According to PBEsol, a copper substitutional on iron (Cu(Fe)) in Ba3CaFe2O9 [P-3m1] (1/6 substitution) has a net spin moment of the cell of 3 μB and a largest spin moment on one atom of 2.135 μB.
At the r2SCAN+rVV10 level, a neutral iridium vacancy (V(Ir)) in IrCoNi2Al4 [R-3m] (32-site supercell) shows a density of states within about 0.4 eV of the Fermi level of 0.308 states/eV per atom, a spin polarisation near the Fermi level of -0.02 %, a net spin moment of the cell of 6.481 μB and a largest spin moment on one atom of 1.273 μB.